Calculated properties

gas-phase reaction InMe3 → InMe2 + Me by a collision-limit estimate on ωB97M(2)//PBE0-D3(BJ) (remark: not checked against measurements) → upper bound on log10(k∞/s⁻¹) at 200 °C -11.6, upper bound on log10(k∞/s⁻¹) at 300 °C -6.3, upper bound on log10(k∞/s⁻¹) at 400 °C -2.7
gas-phase reaction SiCpCl3 → SiCl3 + Cp by a collision-limit estimate on ωB97M-V//PBE0-D3(BJ) (remark: not checked against measurements) → upper bound on log10(k∞/s⁻¹) at 200 °C -15.3, upper bound on log10(k∞/s⁻¹) at 300 °C -9.2, upper bound on log10(k∞/s⁻¹) at 400 °C -4.9
the gas-phase reaction Y(NMe2)3 → Y(NMe2)2 + NMe2 by a collision-limit estimate on CCSD(T)//PBE0-D3(BJ) (remark: not checked against measurements) → upper bound on log10(k∞/s⁻¹) at 200 °C -18.8, upper bound on log10(k∞/s⁻¹) at 300 °C -12.1, upper bound on log10(k∞/s⁻¹) at 400 °C -7.4
gas-phase reaction Ti(OH)4 → Ti(OH)3 + OH by a collision-limit estimate on PBE0-D3(BJ) (remark: not checked against measurements) → upper bound on log10(k∞/s⁻¹) at 200 °C -28.9, upper bound on log10(k∞/s⁻¹) at 300 °C -20.7, upper bound on log10(k∞/s⁻¹) at 400 °C -15.0
gas-phase reaction PdCl2 → PdCl + Cl by a collision-limit estimate on ωB97M-V//PBE0-D3(BJ) (remark: not checked against measurements; spin-orbit coupling is treated only roughly) → upper bound on log10(k∞/s⁻¹) at 200 °C -5.4, upper bound on log10(k∞/s⁻¹) at 300 °C -1.6, upper bound on log10(k∞/s⁻¹) at 400 °C 1.1
the gas-phase reaction SiMe3(OMe) → SiMe3 + OMe by a collision-limit estimate on CCSD(T)//PBE0-D3(BJ) (remark: not checked against measurements) → upper bound on log10(k∞/s⁻¹) at 200 °C -35.9, upper bound on log10(k∞/s⁻¹) at 300 °C -26.4, upper bound on log10(k∞/s⁻¹) at 400 °C -19.7
gas-phase reaction La(NiPr2)3 → La(NiPr2)2 + NiPr2 by a collision-limit estimate on ωB97M-V//PBE0-D3(BJ) (remark: not checked against measurements) → upper bound on log10(k∞/s⁻¹) at 200 °C -20.0, upper bound on log10(k∞/s⁻¹) at 300 °C -12.9, upper bound on log10(k∞/s⁻¹) at 400 °C -7.9
gas-phase reaction TaF4(OH) → TaF4 + OH by a collision-limit estimate on CCSD(T)//PBE0-D3(BJ) (remark: not checked against measurements) → upper bound on log10(k∞/s⁻¹) at 200 °C -35.9, upper bound on log10(k∞/s⁻¹) at 300 °C -26.6, upper bound on log10(k∞/s⁻¹) at 400 °C -20.0